Q: What does r²SCAN give for interstitial hydrogen near the interfaces of SiO2 on the polar basal faces of 4H-SiC (1.2 Å into the amorphous SiO2 from interface 1, the Si face, (0001), of 4H-SiC against SiO2, bonded to 1 C at charge +2, bonded to 1 Si at charge -1, Fermi level at the VBM of 4H-SiC, against H2 molecules) (remark: one site in one model; not checked against measurements)?
A: The formation energy (charge +1) is -1.83 eV and the formation energy (charge 0) is -0.64 eV.

Task: estimate the HSE06 result for K adatom on a freestanding InSe monolayer (remark: depends on the cell's size; not checked against measurements).
Answer: formation energy when neutral (from bcc K) -0.85 eV

Task: estimate the PBEsol result for orthorhombic antipolar HfO2 (space group No. 61, Pbca) containing magnesium on 3.12% of its cation sites and charge-balancing oxygen vacancies on 1.56% of its O sites (epitaxial constraint: polar phase (111), biaxial strain -2%, orientation of lowest energy for this phase, 1 SQS, Hf31MgO63) (remark: not checked against measurements).
Answer: shortest edge of the pseudocubic cell 4.963 Å, middle edge of the pseudocubic cell 5.023 Å and longest edge of the pseudocubic cell 5.179 Å

Q: What does transition-state theory on optB88-vdW//r2SCAN+rVV10 give for bis(cyclopentadienyl)cobalt adsorbed on a full inhibitor layer of butanethiol (bound by BuSH → C4H9S* + ½ H2; 6.1 per nm²) on bare Cu(111) (1.48 nm² cell) (remark: not checked against measurements; with estimated vibrations)?
A: The log10 of the rate constant of molecular desorption in s⁻¹ (150 °C) is 11.9 and the log10 of the rate constant of molecular desorption in s⁻¹ (250 °C) is 12.8.

Task: estimate the CCSD(T)//ωB97X-D3(BJ) result for dissociative electron capture by gaseous ZnFBr to give ZnF + Br⁻ (remark: not checked against measurements).
Answer: thermochemical threshold energy at 0 K 0.66 eV

Task: estimate the r2SCAN+rVV10 result for an O atom (in O2; bonded to O, and to C of the surface; accepting an H bond from O) of reacted O2 (turned into CH3O2 (with CH3 from the slab, on Si)) on silylated SiO2 (α-cristobalite, (101) face) with 2.4 –OSi(CH₃)₃ and 2.4 residual OH per nm² (adsorption density 0.61 nm⁻²) (remark: one of several forms of this termination; other products may be lower).
Answer: bond length O-O 1.47 Å, bond length O-C (to the surface) 1.42 Å, hydrogen-bond length from H to its acceptor (accepted from O) 1.72 Å and height above the adsorbate-free surface's top heavy atom -2.0 Å

Q: What does r²SCAN give for Mg,O-codoped wurtzite Al0.67Sc0.33N with 8.33% of the cation sites occupied by Mg and 8.33% of the anion sites by O (zero stress, single Al28Sc16Mg4N44O4 SQS, homogeneous polarization switching via the nonpolar h-BN-like phase)?
A: The spontaneous polarization (half the charge switched along c) is 101.2 μC/cm².

Task: estimate the transition-state theory on optB88-vdW//r2SCAN+rVV10 result for PH3 adsorbed on Si(110), with one H on each top Si atom (1.25 nm² cell) (remark: not checked against measurements).
Answer: log10 of the rate constant of molecular desorption in s⁻¹ (150 °C) 12.2, log10 of the rate constant of molecular desorption in s⁻¹ (250 °C) 12.5, log10 of the rate constant of molecular desorption in s⁻¹ (350 °C) 12.6 and log10 of the rate constant of molecular desorption in s⁻¹ (450 °C) 12.7

Task: estimate the r2SCAN+rVV10 result for Hf(MeCp)2Me(OMe) adsorbed on 4H-SiC(0001), with one OH on each top Si atom (intact molecule, surface coverage 0.56 nm^-2) (remark: an idealized termination).
Answer: shortest nonbonded distance from adsorbate H to surface O 2.34 Å and largest change in Hf-C bond length on adsorption -0.013 Å

Q: What does ωB97M-V without VV10//ωB97X-D3(BJ) give for gaseous [LiCl]2 (name: lithium chloride dimer) (remark: not checked against measurements)?
A: The mean static electronic polarizability is 7.06 Å³.

Task: estimate the harmonic transition-state theory on rev-vdW-DF2 result for CH3C(CH2)CC(CH2)CH3* + O* -> CH3C(CH)CC(CH2)CH3* + OH* on Ru (10-11) (remark: this method missed its lab check on barriers).
Answer: log10 of the forward rate constant in s⁻¹ (200 °C, per site at unit coverages) 2.0, log10 of the forward rate constant in s⁻¹ (300 °C, per site at unit coverages) 4.0, log10 of the forward rate constant in s⁻¹ (400 °C, per site at unit coverages) 5.4 and log10 of the backward rate constant in s⁻¹ (300 °C, per site at unit coverages) 4.8

Task: estimate the r2SCAN + dilute-defect thermodynamics with r2SCAN vibrations result for an Al interstitial in scandium trialuminide (Pm-3m) (Al-Al dumbbell on the Al site, approximately along ⟨100⟩) (remark: not checked against measurements).
Answer: log10 of the equilibrium concentration per lattice site at 400 °C (stoichiometric crystal) -20.0, log10 of the equilibrium concentration per lattice site at 400 °C (0.2 at.% excess Al) -17.6 and log10 of the equilibrium concentration per lattice site at 400 °C (0.2 at.% excess Sc) -22.3

Q: What does ωB97X-D3(BJ) give for the gas-phase ligand exchange InCl3 + Al(C2H5)3 → In(C2H5)Cl2 + Al(C2H5)2Cl?
A: The reaction entropy at 298 K and 1 bar is 16.7 J/(mol K) and the zero-point contribution to the reaction enthalpy is 3.5 kJ/mol.

Task: estimate the HSE06 result for a Pd substitutional on Hf in monoclinic hafnia (P2_1/c) (M_tot = 0 μ_B at q = 0, M_tot = 1 μ_B at q = -1) (remark: the host also self-traps holes; such values missed their lab check).
Answer: emission width at 0 K (hole capture at charge -1) 0.55 eV

Q: What does transition-state theory on optB88-vdW//r2SCAN+rVV10 give for the reaction Mo(cht)(CO)3 → Mo(cht)(CO)2* + CO* (Mo(cht)(CO)3 = tricarbonyl(cycloheptatriene)molybdenum) at a full inhibitor layer of acetic acid (bound by AcOH → C2H3O2* + ½ H2; 7.4 per nm²), less one molecule per cell, on bare W(110) (1.48 nm² cell, gas at 10 Pa) (remark: not checked against measurements; a lower path may exist; an unconfirmed saddle; with estimated vibrations)?
A: The Arrhenius activation energy of the reaction from the adsorbed state (250 °C) is 1.79 eV, the log10 of the rate constant of the reaction from the adsorbed state in s⁻¹ (250 °C) is -7.5, the log10 of the reverse rate constant in s⁻¹ (250 °C) is -5.4 and the log10 of the reaction probability per collision (250 °C) is -20.3.

Task: estimate the r²SCAN result for an O atom (bonded to 3 Ga; 2.95 Å from the defect) at an O vacancy holding one H (charge -1; as H on metal; the missing O was bonded to 1 Ga and 2 Zn; nearest metals Ga at 1.8 Å, Zn at 2.3 Å, Zn at 2.7 Å, In at 3.1 Å and Ga at 3.8 Å) in low-density a-InGaZnO4 model with ρ = 4.75 g·cm⁻³ (remark: not checked against measurements; a learned potential made the glass; metals trap two of the electrons, and in HSE06 such forms are almost never as stable as charge +1; without the cell's charged background, about 0.2 eV higher per unit of positive charge; with the core hole its sign may differ).
Answer: initial-state O 1s binding-energy shift (relative to its element's mean in the defect-free film) 0.42 eV and initial-state O 1s binding-energy shift (relative to the same atom without the defect) 0.08 eV